{"compound": "polar orthorhombic (Pca21) HfO₂ with Ca on 3.12% of the cation sites and compensating vacancies on 1.56% of the O sites", "system": "(111)-oriented film at -3% biaxial strain, single Hf₃₁CaO₆₃ special quasirandom structure, lowest unconstrained polarization-switching path found for 32 formula units", "method": "DFT-PBEsol", "remark": "not checked against measurements; the path passes a structure below both polar states", "switching barrier Eb [meV per formula unit]": 22.4}
{"compound": "polar orthorhombic (Pca21) ZrO₂ with Gd on 6.25% of the cation sites and compensating vacancies on 1.56% of the O sites", "system": "film orientation (111), biaxial strain +1%, one Zr₃₀Gd₂O₆₃ SQS, switching path: uniform, via tetragonal", "method": "r2SCAN+rVV10", "remark": "not checked against measurements; the tetragonal structure is distorted", "switching barrier Eb [meV per formula unit]": 24.7, "total energy change on polarization reversal with the dopant configuration frozen [meV per formula unit]": 12.3, "½ΔP on switching, c-axis component [μC/cm²]": 45.2, "out-of-plane component of the spontaneous polarization (Ps) [μC/cm²]": 25.9}
{"compound": "Sc-doped wurtzite GaN with Sc on 33.3% of cation sites", "system": "(0001)-oriented film at +2% biaxial strain, single Ga₃₂Sc₁₆N₄₈ special quasirandom structure, lowest unconstrained polarization-switching path found for 48 formula units", "method": "r2SCAN+rVV10", "remark": "not checked against measurements", "switching barrier Eb [meV per formula unit]": 75.8}
{"compound": "polar o-phase of HfO₂ (Pca2₁)", "system": "stress-free, uniform polarization reversal through the tetragonal structure", "method": "r2SCAN+rVV10", "remark": "not checked against measurements", "switching barrier Eb [meV per formula unit]": 85.6}
{"compound": "wurtzite AlN with Zn on 4.17% of the cation sites and Ta on 2.08% of the cation sites", "system": "stress-free, one quasi-random Al45Zn2TaN48 cell, uniform polarization reversal through the layered hexagonal structure", "method": "HSE06 on r2SCAN+rVV10 geometries", "remark": "not checked against measurements", "switching barrier Eb [meV per formula unit]": 210.0}
{"compound": "Er-doped wurtzite AlN with Er on 4.17% of cation sites", "system": "zero stress, single Al₄₆Er₂N₄₈ SQS, homogeneous polarization switching via the nonpolar h-BN-like phase", "method": "DFT-PBEsol", "remark": "not checked against measurements", "switching barrier Eb [meV per formula unit]": 188.5, "total energy change on polarization reversal with the dopant configuration frozen [meV per formula unit]": 0.0, "½ΔP on switching, c-axis component [μC/cm²]": 130.6}
{"compound": "wurtzite AlN with Sc on 41.7% of the cation sites", "system": "(0001) film at +2% biaxial strain, one quasi-random Al28Sc20N48 cell, uniform polarization reversal through the layered hexagonal structure", "method": "HSE06 on r2SCAN+rVV10 geometries", "remark": "not checked against measurements", "switching barrier Eb [meV per formula unit]": 66.9}
{"compound": "polar orthorhombic (Pca21) HfO₂ with Ba on 3.12% of the cation sites and compensating vacancies on 1.56% of the O sites", "system": "film orientation (111), biaxial strain -2%, one Hf₃₁BaO₆₃ SQS, switching path: uniform, via tetragonal", "method": "HSE06 on r2SCAN+rVV10 geometries", "remark": "not checked against measurements; the tetragonal structure is no minimum here, so the path may pass by others", "switching barrier Eb [meV per formula unit]": 69.8}
{"compound": "polar orthorhombic (Pca21) Hf0.5Zr0.5O2 with Al on 6.25% of the cation sites, Y on 6.25% of the cation sites and compensating vacancies on 3.12% of the O sites", "system": "stress-free, one quasi-random Hf14Zr14Al2Y2O62 cell, uniform polarization reversal with oxygen crossing the cation planes, through Pbcm", "method": "DFT (r2SCAN)", "remark": "not checked against measurements", "switching barrier Eb [meV per formula unit]": 159.9, "total energy change on polarization reversal with the dopant configuration frozen [meV per formula unit]": 6.3, "½ΔP on switching, c-axis component [μC/cm²]": 78.6}
{"compound": "polar orthorhombic (Pca21) Hf₀.₅Zr₀.₅O₂ with Al on 6.25% of the cation sites and compensating vacancies on 1.56% of the O sites", "system": "(111) epitaxial film, biaxial strain of -1%, alloy modelled by one Hf₁₅Zr₁₅Al₂O₆₃ SQS, spatially uniform switching by oxygen transit through the metal planes, via Pbcm", "method": "DFT (LDA)", "remark": "not checked against measurements", "switching barrier Eb [meV per formula unit]": 130.0, "total energy change on polarization reversal with the dopant configuration frozen [meV per formula unit]": 9.4, "½ΔP on switching, c-axis component [μC/cm²]": 71.2}
{"compound": "HfO₂ (polar orthorhombic, No. 29) doped with La and Ta on 3.12% and 3.12% of the cation sites respectively", "system": "no applied stress, one quasirandom Hf₃₀LaTaO₆₄ supercell, single-domain homogeneous reversal, Pbcm-mediated, O crossing from one side of the cation planes to the other", "method": "HSE06 on r2SCAN+rVV10 geometries", "remark": "not checked against measurements", "switching barrier Eb [meV per formula unit]": 190.3}
{"compound": "Lu-doped wurtzite GaN with Lu on 8.33% of cation sites", "system": "ε = 0% (biaxial), (0001) film, Ga₄₄Lu₄N₄₈ SQS supercell, collective wurtzite-to-wurtzite inversion via the layered-hexagonal geometry", "method": "HSE06 on r2SCAN+rVV10 geometries", "remark": "not checked against measurements", "switching barrier Eb [meV per formula unit]": 516.7}
{"compound": "wurtzite AlN with In on 33.3% of the cation sites", "system": "(0001) film at +1% biaxial strain, one quasi-random Al32In16N48 cell, lowest unconstrained path found for polarization reversal in 48 formula units", "method": "DFT (r2SCAN)", "remark": "not checked against measurements", "switching barrier Eb [meV per formula unit]": 83.4}
{"compound": "wurtzite AlN with Si on 18.8% of the cation sites and compensating vacancies on 6.25% of the cation sites", "system": "stress-free, one quasi-random Al36Si9N48 cell, lowest unconstrained path found for polarization reversal in 48 formula units", "method": "HSE06 on r2SCAN+rVV10 geometries", "remark": "not checked against measurements", "switching barrier Eb [meV per formula unit]": 75.7}
{"compound": "Ga-doped wurtzite Al₀.₆₇Sc₀.₃₃N with Ga on 16.7% of cation sites", "system": "ε = -3% (biaxial), (0001) film, Al₂₄Sc₁₆Ga₈N₄₈ SQS supercell, collective wurtzite-to-wurtzite inversion via the layered-hexagonal geometry", "method": "DFT (r2SCAN)", "remark": "not checked against measurements", "switching barrier Eb [meV per formula unit]": 497.4, "total energy change on polarization reversal with the dopant configuration frozen [meV per formula unit]": 1.3}
{"compound": "polar o-phase of Hf₀.₅Zr₀.₅O₂ (Pca2₁)", "system": "(111)-oriented film at +3% biaxial strain, single Hf₁₆Zr₁₆O₆₄ special quasirandom structure, lowest unconstrained polarization-switching path found for 32 formula units", "method": "r2SCAN+rVV10", "remark": "not checked against measurements", "switching barrier Eb [meV per formula unit]": 23.6}